Simulation summary

SOGGA run on orthorhombic GaAl3P2As2 (Amm2), neutral v_As defect, 32-atom cell finished: calculated max. energy gap near EF = 0.566 eV, calculated energy of the lowest unoccupied state relative to the highest occupied state = 0.000 eV
vdW-DF2 run on beta-SnTe(11-20) surface, 13.3 Å film finished: electron affinity χ = 4.34 eV; vs experimental value: SnTe (cubic, Fm-3m): electron affinity 4.5 eV (298 K)
PET-OMAD-S (machine-learned potential) run on rhombohedral SrCa3Ir2Rh6 (R3m) finished: volume per atom = 17.6 Å³/atom
mBJ run on monoclinic LaYSi2O7 (C2) (remark: doubtful) finished: hole eff. mass (directional harmonic avg.) = 2.977 m₀
DFT (PBEsol) run on KNa4I5 (Immm), (100) surface, 9.2 Å film finished: surface formation energy = 0.21 J/m2
r2SCAN meta-GGA run on orthorhombic IrAg2NiAl4 (Fmm2) finished: near-Fermi-level density of states (DOS, window half-width ≈ 0.4 eV) = 0.266 states/eV per atom
HSE06 hybrid DFT run on monoclinic AgBO2 (C2/m, monoclinic), Zn atom occupying a B lattice site, sublattice concentration 1/8 (remark: doubtful: it includes the strain energy of another functional's geometry) finished: substitution energy = 5.83 eV
DFT (PBEsol) run on Sc4Pd3In (R-3m), neutral Pd-on-In antisite, 32-atom cell finished: near-Fermi-level density of states (DOS, window half-width ≈ 0.4 eV) = 0.734 states/eV per atom
WC run on SrCaTe4 (P4/nbm) finished: calculated energy of the lowest unoccupied state relative to the highest occupied state = 0.077 eV
HSE06 hybrid DFT run on monoclinic Ca2WO5(001) surface (C2), 21.5 Å film finished: electron affinity χ = 1.23 eV
DFT (PBEsol) run on tetragonal Fe3Pt4Cu (P4/mmm) finished: lattice parameter along the a axis = 2.700 angstrom, unit-cell parameter c = 14.66 angstrom
sX-LDA run on rhombohedral TiSiC2 (R3m) finished: calculated lowest direct band-gap energy E_dir = 1.599 eV